Simulation summary

Calculations on Y3Ni2CuAl3 (space group P-62m, hexagonal) with DFT-r2SCAN yield a volume of 18.3 Å³ per atom.

Calculations on the (010) face of Zr2VCN2 (space group Imm2, orthorhombic) (4.5 Å film) with DFT-r2SCAN yield a DOS near EF (about ±0.2 eV) of 0.549 states/eV per atom.

Calculations on Zn substituting for B (site 1 of 3) in AlBN2 (space group Imm2) (12.5% Zn) with r2SCAN+D3(BJ) yield an average nearest-neighbor distance at the 3-coordinate dopant site of 1.791 angstrom.

Calculations on ordered In2.5Al0.5N2P (space group P3m1, trigonal) with DFT (LDA) (remark: doubtful: it includes the strain energy of another functional's geometry) yield a formation energy per atom of -0.21 eV/atom.

Calculations on the (110) surface of Ti2Ag5 (space group I4/mmm) (10.2 Å film) with BEEF-vdW yield a work function φ of 4.16 eV.

With HISS, we obtain for the (110) surface of Cd2OSe (space group I-42d) (5.9 Å film) (remark: doubtful: it includes the strain energy of another functional's geometry) a surface energy per unit area of 0.51 J m-2.

Calculations on the (100) face of AuAsO4 (space group I-4, tetragonal) (6.0 Å film) with DFT-r2SCAN yield an EA of 6.04 eV.

Calculations on the (010) face of Zr3MoRu2Si3 (space group Amm2, orthorhombic) (17.7 Å film) with DFT-PBEsol yield a DOS near EF (about ±0.2 eV) of 0.535 states/eV per atom.

With DFT-r2SCAN, we obtain for the (001) face of LaVO4 (space group I4_1/a, tetragonal) (5.9 Å film) a surface energy per unit area of 0.70 J m-2.

With DFT-PBEsol, we obtain for Sr incorporated on the La sublattice (18-fold site) in La2CoPd3Ge4 (space group P4mm, tetragonal) (1 in 8) a DOS near EF (about ±0.4 eV) of 0.660 states/eV per atom.

Calculations on a two-dimensional structure of ordered W0.5Mo0.5SeTe (space group Cm, monoclinic) (3 layers) with HSE06+D3 yield a calculated E_gap of 1.47 eV.

With DFT-HSE06, we obtain for the (010) face of ordered Hg0.5Zn0.5S0.5Se0.5 (space group Pm, monoclinic) (10.1 Å film) a calculated lowest direct bandgap of 2.033 eV.

Calculations on a neutral Zr interstitial in ZrTi2N (space group Cmmm) (36-atom cell) with DFT-PBEsol yield a DOS near EF (about ±0.4 eV) of 0.634 states/eV per atom.

With DFT-PBEsol, we obtain for Au incorporated on the Cd sublattice in Cd2ZnSe3 (space group Imm2, orthorhombic) (1 in 10) an energy of substitution of 2.03 eV.

Calculations on Zn substituting for Li in Li3LaNb4O12 (space group Im-3) (1 in 6) with DFT-PBEsol yield a DOS near EF (about ±0.4 eV) of 0.238 states/eV per atom.

With r2SCAN+D4, we obtain for a two-dimensional structure of CuSO4 (space group P2_1/m, monoclinic) (2 layers) (remark: not the ground state) an energy of cleavage of 0.27 J m-2.

With DFT-r2SCAN, we obtain for SnO2 (space group C2/m, monoclinic) a B0 of 144 GPa. Experiment gives SnO2 (cassiterite (rutile structure), P42/mnm) a bulk modulus of 212.3 GPa (298 K, adiabatic).

Calculations on a neutral Ca-on-Al antisite defect in Ca5Mg4Al (space group P4/mmm, tetragonal) (40-atom cell) with DFT-r2SCAN yield an average outward breathing displacement of the defect's nearest neighbours of 0.199 angstrom and a greatest distance moved by any host atom of 0.244 angstrom.

Calculations on the (100) face of Mg4CuZn (space group I422, tetragonal) (6.5 Å film) with mBEEF yield a work function φ of 3.49 eV.

With DFT-HSE06, we obtain for the (010) face of Cu2CdSiSSe3 (space group Cm, monoclinic) (4.0 Å film) an E_vac − E_VBM of 6.14 eV.

Calculations on Hf2RuAu6 (space group C2/m, monoclinic) with DFT-HSE06 yield a calculated E_gap of 0.00 eV.

Calculations on Ba3Au3Ag2 (space group Cmcm, orthorhombic) with SG4 yield a DOS near EF (about ±0.4 eV) of 0.461 states/eV per atom.

Calculations on the (110) face of chalcopyrite CuGaSe2 (4.0 Å film) with DFT-HSE06 yield an EA of 3.25 eV. In the lab, CuGaSe2 (I-42d) shows an electron affinity of 4 eV.

Calculations on the (110) face of La3Cu2Zn (space group P4/mmm, tetragonal) (5.1 Å film) with DFT-r2SCAN yield a nearest-neighbor distance averaged over all atoms of 2.856 angstrom, a vertical distance between the film's topmost and bottommost nuclei of 2.917 angstrom and a minimum interatomic distance of 2.813 angstrom.

Calculations on CdZr3 (space group Fmmm, orthorhombic) with DFT-HSE06 yield a calculated E_gap of 0.00 eV.

With r2SCAN+rVV10, we obtain for the (11-20) surface of MnPbTeO6 (space group P312) (7.7 Å film) (remark: not the ground state) a largest atomic spin magnetic moment of 2.591 μ_B.

Calculations on Pt substituting for Cu (9-fold site) in Zr3Cu4Ge2 (space group P31m) (1 in 12) with MS-PBEl yield an energy of substitution of -1.19 eV.

With DFT-r2SCAN, we obtain for SrAgCuGe2 (space group F222) a volume of 20.0 Å³ per atom.

Calculations on a neutral Nb-on-Ti antisite defect in TiNbMo2 (space group F-43m, cubic) (32-atom cell, from the pure elements) with DFT-r2SCAN yield an energy of formation of -0.14 eV.

With DFT-r2SCAN, we obtain for the (010) face of Pt6Ni5Si (space group Cmmm, orthorhombic) (11.5 Å film) a surface energy per unit area of 2.25 J m-2.

Calculations on Mg2Ga (space group P6_3/mmc, hexagonal) with DFT-HSE06 yield a DOS near EF (about ±0.4 eV) of 0.357 states/eV per atom.

Calculations on a neutral Ta-on-Nb antisite defect (next to 4 Nb and 4 Ta) in TaNb2 (space group Cmmm, orthorhombic) (24-atom cell) with DFT-PBEsol yield a DOS near EF (about ±0.4 eV) of 1.343 states/eV per atom.